We ran r2SCAN on tetragonal Ge3Nb4Sc (I4/mcm) and found that its formation energy per atom is -0.5 eV per atom.
We ran r2SCAN on triclinic Lu3NbO7 (P1) and found that its modulus of rigidity (G) is 78 GPa and its Young modulus is 202 GPa.
When TlInTaWO6 (Imma) is calculated with r2SCAN (remark: the magnetic order is undecided), the maximum local moment m_max is 0.24 Bohr magnetons, the μ_0M_s is 0.04 T, the magnitude of the spin polarisation of the Fermi-level density of states is 69 % and the energy change from FM to the most stable non-FM ordering is 2 meV per magnetic atom.
When hexagonal C2CuHf3 (P6_3/mmc) is calculated with r2SCAN, the volumetric mass density is 11.96 g cm⁻³, the energy relative to competing phases is 110 meV atom⁻¹, the cohesive energy Ec is 7.07 eV per atom and the electronic density of states at the Fermi level N(EF) is 0.54 per eV per atom.
When K2MnPt9Si5 (C2) is calculated with r2SCAN, the volume per atom is 19 Å3/atom.
We ran r2SCAN+rVV10 on tetragonal CLaLi (P4/mmm) and found that its volume per atom is 20 Å3/atom.
When orthorhombic As4Mg23N8Sb4Zn (Pmm2) is calculated with r2SCAN, the modulus of rigidity (G) is 71 GPa and the Young modulus is 169 GPa.
When triclinic Br48Cu8MoTl23 (P-1) is calculated with r2SCAN+U+rVV10, the formation energy per atom is -0.7 eV per atom.